At the r²SCAN level, the point defect Ti_i in monoclinic hafnium(IV) oxide (charge 0) (remark: such values missed their lab check, which had only other elements; the ground state's spin is unsure; the frozen core may make Hf's shifts 10 to 20% too large) shows a Hf 4f ΔBE (initial state, defective minus perfect crystal, 2-atom average at 2.5 Å from the defect center) of -0.65 eV, an initial-state Hf 4f BE shift vs. pristine bulk (one atom, 2.8 Å from defect center) of -0.31 eV, an initial-state Hf 4f BE shift vs. pristine bulk (one atom, 2.9 Å from defect center) of 0.00 eV, an initial-state Hf 4f BE shift vs. pristine bulk (one atom, 3.2 Å from defect center) of -0.08 eV and an initial-state Hf 4f BE shift vs. pristine bulk (one atom, 3.4 Å from defect center) of -0.03 eV.